First-principles data

compound; space group; system; functional; longest distance from Cd to its first shell of neighbours [Å]; strain normal to the (100) plane [%]
W2ZnCdO8; P2; (100) in-plane biaxial strain of +1.6%; PBEsol; 2.345; -1.615